According to r2SCAN meta-GGA, hexagonal ScIrSi (P-62m) has a L* of 73, a CIELAB a* of 8, a b* coordinate in CIELAB colour space of 5 and a CIELAB chroma C* of 9.
According to r2SCAN meta-GGA, tetragonal VFe5 (P4/mmm) has a shear modulus of elasticity of 82.0 GPa, an elastic modulus (E) of 209 GPa, a Poisson's ratio (μ) of 0.28, a D_calc of 7.65 g/cc, a modulus of hydrostatic compression of 156 GPa and an elastic anisotropy (universal index) of 0.28.